{"compound": "Sn2TeSe6", "space_group": "C2/m", "method": "r²SCAN+rVV10", "depth of the monolayer conduction band minimum below the vacuum level [eV]": 5.05, "monolayer thickness excluding van der Waals radii [Å]": 3.29, "basal spacing of the crystal [Å]": 6.28, "shortest interlayer contact [Å]": 3.67}
{"compound": "CuTe₂I", "space_group": "P2₁/c", "method": "r²SCAN+rVV10", "depth of the monolayer conduction band minimum below the vacuum level [eV]": 4.20, "monolayer thickness excluding van der Waals radii [Å]": 3.39, "basal spacing of the crystal [Å]": 5.78, "shortest interlayer contact [Å]": 3.55}
{"compound": "NbSe₂I₂", "space_group": "C2/m", "method": "r²SCAN+rVV10", "depth of the monolayer conduction band minimum below the vacuum level [eV]": 4.12, "monolayer thickness excluding van der Waals radii [Å]": 4.37, "basal spacing of the crystal [Å]": 7.00, "shortest interlayer contact [Å]": 3.81}
{"compound": "bismuth tin sulfide (Bi₂SnS₄)", "space_group": "R3̄m", "method": "r²SCAN+rVV10", "depth of the monolayer conduction band minimum below the vacuum level [eV]": 5.19, "monolayer thickness excluding van der Waals radii [Å]": 9.99, "monolayer strain on release from the crystal [%]": -0.2, "basal spacing of the crystal [Å]": 12.71, "shortest interlayer contact [Å]": 3.61}
{"compound": "barium tin fluoride (BaSnF₄)", "space_group": "P4/nmm", "method": "r²SCAN+rVV10", "depth of the monolayer conduction band minimum below the vacuum level [eV]": 1.43, "monolayer thickness excluding van der Waals radii [Å]": 8.26, "monolayer strain on release from the crystal [%]": 0.0, "basal spacing of the crystal [Å]": 10.82, "shortest interlayer contact [Å]": 3.91}
{"compound": "palladium platinum selenide (PdPtSe₄)", "space_group": "P2/m", "method": "r²SCAN+rVV10", "depth of the monolayer conduction band minimum below the vacuum level [eV]": 4.96, "monolayer thickness excluding van der Waals radii [Å]": 2.66, "basal spacing of the crystal [Å]": 5.01, "shortest interlayer contact [Å]": 3.19}
{"compound": "Pd(SO₄)₂·2H₂O", "space_group": "P2₁/c", "method": "r²SCAN+rVV10", "depth of the monolayer conduction band minimum below the vacuum level [eV]": 6.85, "monolayer thickness excluding van der Waals radii [Å]": 4.74, "basal spacing of the crystal [Å]": 6.59, "shortest interlayer contact [Å]": 1.64}
{"compound": "C₆H₇ClCoN₂O₃", "space_group": "P2₁/c", "method": "r²SCAN+rVV10", "depth of the monolayer conduction band minimum below the vacuum level [eV]": 4.20, "monolayer thickness excluding van der Waals radii [Å]": 6.87, "basal spacing of the crystal [Å]": 5.89, "shortest interlayer contact [Å]": 2.03}
{"compound": "VS2", "space_group": "R-3m", "method": "r²SCAN+rVV10", "depth of the monolayer conduction band minimum below the vacuum level [eV]": 5.63, "net magnetisation M of the isolated layer [μB per formula unit]": 1, "monolayer thickness excluding van der Waals radii [Å]": 2.85, "monolayer strain on release from the crystal [%]": 0.0, "basal spacing of the crystal [Å]": 5.94, "shortest interlayer contact [Å]": 3.61}
{"compound": "TaO₂At", "space_group": "Cmcm", "method": "r²SCAN+rVV10", "depth of the monolayer conduction band minimum below the vacuum level [eV]": 4.45, "monolayer thickness excluding van der Waals radii [Å]": 7.48, "monolayer strain on release from the crystal [%]": 0.0, "basal spacing of the crystal [Å]": 10.75, "shortest interlayer contact [Å]": 4.24}
{"compound": "C₈H₈BiCl₃N₄", "space_group": "P1̄", "method": "r²SCAN+rVV10", "depth of the monolayer conduction band minimum below the vacuum level [eV]": 3.83, "monolayer thickness excluding van der Waals radii [Å]": 12.08, "basal spacing of the crystal [Å]": 8.83, "shortest interlayer contact [Å]": 2.35}
{"compound": "Cu₃(TeO₃)₂F₂", "space_group": "C2/m", "method": "r²SCAN+rVV10", "depth of the monolayer conduction band minimum below the vacuum level [eV]": 4.28, "monolayer thickness excluding van der Waals radii [Å]": 4.75, "basal spacing of the crystal [Å]": 6.39, "shortest interlayer contact [Å]": 2.60}
{"compound": "barium ytterbium iodide (BaYbI₄)", "space_group": "P2/m", "method": "r²SCAN+rVV10", "depth of the monolayer conduction band minimum below the vacuum level [eV]": 2.96, "monolayer thickness excluding van der Waals radii [Å]": 3.71, "basal spacing of the crystal [Å]": 6.93, "shortest interlayer contact [Å]": 4.09}
{"compound": "Bi2MnTe4", "space_group": "R-3m", "method": "r²SCAN+rVV10", "depth of the monolayer conduction band minimum below the vacuum level [eV]": 3.99, "net magnetisation M of the isolated layer [μB per formula unit]": 5, "monolayer thickness excluding van der Waals radii [Å]": 10.86, "monolayer strain on release from the crystal [%]": -0.3, "basal spacing of the crystal [Å]": 13.91, "shortest interlayer contact [Å]": 3.95}
{"compound": "MgHfSe3", "space_group": "Cmc21", "method": "r²SCAN+rVV10", "depth of the monolayer conduction band minimum below the vacuum level [eV]": 4.90, "monolayer thickness excluding van der Waals radii [Å]": 6.43, "basal spacing of the crystal [Å]": 9.55, "shortest interlayer contact [Å]": 3.82}
{"compound": "Ge₄As₂Te₇", "space_group": "R3̄m", "method": "r²SCAN+rVV10", "depth of the monolayer conduction band minimum below the vacuum level [eV]": 4.25, "monolayer thickness excluding van der Waals radii [Å]": 20.63, "monolayer strain on release from the crystal [%]": -0.2, "basal spacing of the crystal [Å]": 23.69, "shortest interlayer contact [Å]": 3.90}